Calculated properties

| Formula | Space group | Theory | Lowest optical phonon at the zone centre (negative if imaginary) [cm⁻¹] |
|---|---|---|---|
| WRuGeSi3 | P4mm, no. 99 | SevenNet-l3i5 (machine-learned potential) | 104.1 |